r²SCAN run on tetragonal Nb16N17 (space group I-4m2) finished: magnetization M = 0.0 μB/atom
r2SCAN+U+rVV10 run on trigonal Co9ReO21H17 (space group P3m1) (remark: the magnetic order is undecided) finished: magnetization M = 0.2 μB/atom
GGA-PBEsol run on cubic CuIr2Ge (space group Fm-3m) finished: B_0 = 266 GPa
r2SCAN, from the Fermi surface run on orthorhombic Ti5ScN3 (space group Pmn2_1) finished: average unscreened plasma frequency = 2.79 eV
r²SCAN run on triclinic Al9Mg7Sr2BaCsN16 (space group P1) finished: optical dielectric constant calculated with r2SCAN = 4.93
r²SCAN run on trigonal HfMgN2 (space group P3m1), H interstitial (H_i) finished: volume change on inserting one H atom = 2.1 Å^3, total magnetic moment of the cell with one extra H atom relative to the pristine cell = 0.00 μB
r²SCAN run on orthorhombic Ba3O8 (space group Pmmm) finished: fraction of the Wulff shape covered by the predominant {hkl} family = 80 %, particle elongation (Gibbs–Wulff construction) = 1.01
r2SCAN+U+rVV10 run on Mn2Ti2F15 (space group C2) finished: G-modulus = 28 GPa, E-modulus = 65 GPa